transition-state theory on optB88-vdW//r2SCAN+rVV10 (no better than guessing on published processes) predicts that the initial uptake of trimethylaluminium after the inhibitor (dimethylamino)trimethylsilane (100 Pa; a layer with a one-molecule gap in each cell wherever it stays) on bare W(110) versus amorphous SiO2 with 4.1 OH per nm² (precursor at 10 Pa) (remark: r2SCAN+rVV10 missed its lab check on sticking probabilities; first steps on ideal surfaces, not a film's selectivity; one patch of a glass that a learned potential made; the slab has a lower form; this approach missed its lab check on selectivity; uptake on SiO2 is rough; uptake on W(110) may be too high) has a log10 uptake rate on W(110) minus log10 uptake rate on SiO₂ at 150 °C of 2.6 and a log10 uptake rate on W(110) minus log10 uptake rate on SiO₂ at 250 °C of 3.3.